Simulation summary

According to DFT (LDA), the point defect Ge$_{Ga}$ in Ag1 Ga1 S1 Te1 (No. 24) (doped with 25% germanium) has a calculated gap between filled and empty levels of 0.000 eV.

At the OFR2 level, the point defect Pt$_{Bi}$ (next to 3 S) in Bi3 S1 Te2 (No. 164) (1 in every 18 substituted) shows a calculated gap between filled and empty levels of 0.000 eV.

According to r2SCAN+D3(BJ), the point defect V$_{Hf}$[0] in a sheet of Hf1 Te6 Ti2 (supercell of 36 atoms) has a calculated gap between filled and empty levels of 0.000 eV.

According to DFT-HSE06, Si substituting for As (next to 2 Hf, 4 Pd and 1 Ti) in Hf2TiPd4As4 (Pm) (1 in 16) has a calculated gap between filled and empty levels of 0.000 eV.

At the BEEF-vdW level, the point defect Au$_{Sn}$ in ilmenite-type zinc metastannate (1 in every 8 substituted) shows a calculated gap between filled and empty levels of 0.594 eV.

According to DFT-r2SCAN, the point defect Se$_{Mo}$ in β-molybdenum disilicide (1 in every 9 substituted) has a calculated gap between filled and empty levels of 0.000 eV.

According to sX-LDA, a neutral Hf vacancy in HfRh3B (Pm-3m) (35-atom cell) (remark: doubtful: the moment doesn't fit the electron count, so bands are partly filled on this k-mesh) has a calculated gap between filled and empty levels of 0.000 eV, a net spin moment of the cell of 4.249 μB and a largest spin moment on one atom of 0.362 μB.

At the DFT-PBEsol level, the point defect C$_{N}$ in bis(hydrazine)manganese(II) chloride (No. 12) (1 in every 12 substituted) shows a calculated gap between filled and empty levels of 0.301 eV.

According to DD-r2SCANH, the point defect S$_{O}$ (site 5 of 5) in Cu1 H2 O5 Se1 (No. 2) (1 in every 20 substituted) has a calculated gap between filled and empty levels of 4.192 eV, a net spin moment of the cell of 4 μB and a largest spin moment on one atom of 0.829 μB.

At the r2SCAN+rVV10 level, the point defect Ir$_{Pb}$ in B1 lead sulfide (doped with 25% iridium) shows a calculated gap between filled and empty levels of 0.000 eV.

At the DFT (LDA) level, Al1 N6 Sc4 Y1 (No. 8) shows a calculated gap between filled and empty levels of 0.121 eV.

According to DFT-PBEsol, Au substituting for Zn in ZnHgSSe (Cm) (under -3% of biaxial strain in the (10-10) plane (on the ordered crystal's own axes), 12.5% Au) has a calculated gap between filled and empty levels of 0.000 eV.

According to B3PW91, the point defect Ru$_{Nb}$ in monoclinic lanthanum niobate (doped with 12.5% ruthenium) has a calculated gap between filled and empty levels of 2.333 eV, a net spin moment of the cell of 1 μB and a largest spin moment on one atom of 0.669 μB.

According to DFT-HSE06, the point defect V$_{O}$[0] in Ca2 Fe1 La1 O6 (No. 148) (supercell of 40 atoms) (remark: not the ground state) has a calculated gap between filled and empty levels of 1.224 eV, a net spin moment of the cell of 12 μB and a largest spin moment on one atom of 3.449 μB.

According to r2SCAN+rVV10, the point defect Sb$_{V}$ (next to 3 S and 3 Se) in Pt2 S3 Se5 V2 (No. 1) (1 in every 4 substituted) has a calculated gap between filled and empty levels of 0.173 eV.

According to DFT-PBEsol, Ge9 Ru6 Si1 Y4 (No. 2) (short dopant–dopant distance) has a calculated gap between filled and empty levels of 0.000 eV.

According to DFT-HSE06, Bi substituting for S (site 3 of 3) in Zn5S3Te2 (R3m) (1 in 12) has a calculated gap between filled and empty levels of 0.000 eV.

According to r2SCAN+SOC, the point defect Bi$_{Sn}$ in Pt1 S8 Sn2 Zr1 (No. 12) (1 in every 4 substituted) has a calculated gap between filled and empty levels of 0.000 eV.

According to HISS, the point defect Se$_{Cl}$ in Cl1 Gd1 O4 W1 (No. 12) (1 in every 4 substituted) has a calculated gap between filled and empty levels of 2.307 eV, a net spin moment of the cell of 29 μB and a largest spin moment on one atom of 6.947 μB.

At the DFT-PBEsol level, a neutral P-on-Sb antisite (site 1 of 2) in In7P5Sb2 (P1) (28-atom cell) shows a calculated gap between filled and empty levels of 0.000 eV.

At the DFT-HSE06 level, the point defect S$_{F}$ in a sheet of uranyl fluoride (1 in every 14 substituted) shows a calculated gap between filled and empty levels of 2.288 eV, a net spin moment of the cell of 1 μB and a largest spin moment on one atom of 0.526 μB.

At the DFT-PBEsol level, the point defect V$_{Sc}$[0] in magnesium scandium selenide spinel (supercell of 28 atoms) shows a calculated gap between filled and empty levels of 0.000 eV.

At the DFT-HSE06 level, the point defect Sn$_{Co}$ in Ca3 Co1 O6 Sc1 (No. 167) (1 in every 4 substituted) shows a calculated gap between filled and empty levels of 1.313 eV, a net spin moment of the cell of 1 μB and a largest spin moment on one atom of 0.456 μB.

At the r2SCAN+rVV10 level, the point defect V$_{Bi}$[0] in a sheet of Bi2 F8 Ni1 (supercell of 33 atoms) shows a calculated gap between filled and empty levels of 0.108 eV.

At the DFT-HSE06 level, the point defect V$_{Sb}$[0] (site 1 of 6) in Ga5 In1 Sb6 (No. 156) (supercell of 36 atoms) shows a calculated gap between filled and empty levels of 0.000 eV.

At the DFT-HSE06 level, the point defect Cu$_{i}$[0] in O6 Ru1 Y3 (No. 148) (supercell of 40 atoms) shows a calculated gap between filled and empty levels of 1.037 eV, a net spin moment of the cell of 3 μB and a largest spin moment on one atom of 1.658 μB.

At the DFT-HSE06 level, the point defect P$_{S}$ (site 2 of 6) in Pb1 S2 Sn1 (No. 1) (1 in every 12 substituted) (remark: doubtful: this method may have relaxed the cell to another structure than the given one) shows a calculated gap between filled and empty levels of 0.000 eV.

At the DFT-PBEsol level, a neutral In-on-As antisite (site 2 of 3) in In8N3As5 (Pmm2) (32-atom cell) shows a calculated gap between filled and empty levels of 0.000 eV.

According to HISS, the point defect S$_{Br}$[0] in a sheet of Br2 S2 Zr1 (supercell of 30 atoms) has a calculated gap between filled and empty levels of 1.447 eV, a net spin moment of the cell of 1 μB and a largest spin moment on one atom of 0.200 μB.

At the DFT (LDA) level, Mn substituting for Zn in Cd2HgZnTe4 (P-42m) (1 in 4) shows a calculated gap between filled and empty levels of 0.189 eV.

According to DFT-PBEsol, a neutral Sn-on-Hg antisite in Cu2HgSnS2Se2 (C2) (32-atom cell) has a calculated gap between filled and empty levels of 0.000 eV.

According to DD-r2SCANH, F substituting for O (site 4 of 4) in KSO4 (P-1) (1 in 16) has a calculated gap between filled and empty levels of 5.563 eV, a net spin moment of the cell of 1 μB and a largest spin moment on one atom of 0.562 μB.